amorphous HfO2 surface with an OH density of 6.7 nm⁻², tetrakis(dimethylamido)hafnium adsorbed on a full inhibitor layer of octylphosphonic acid (bound by OctPO3H2 + OH* → PC8H17O3* + H* + H2O; 5.0 per nm²), less one molecule per cell,, lateral cell area: 1.19 nm²
functional: optB88-vdW//r²SCAN+rVV10
remark: not checked against measurements; one patch of a glass that a learned potential made; the reference layer relaxed to a lower form
adsorption energy for molecular (undissociated) adsorption, negative if favourable: -1.06 eV